Simulation summary

Ru thermal ALD process RuCp2/H$_{2}$O on Ru(10$\bar{1}$5), doses: 10 Pa for 2 s then 100 Pa for 10 s, with 5 s purges by a mean-field microkinetic model on RPBE//rev-vdW-DF2 (worse than guessing on published processes) (remark: this model missed its lab check; every site acts as a step edge in the model; the precursor already loosens a ligand as it lands; the model has no sink for the precursor's carbon, so any that stays limits growth; self-limited growth) => net Ru gain per ALD cycle at a substrate temperature of 400 °C 1.5 atoms/nm²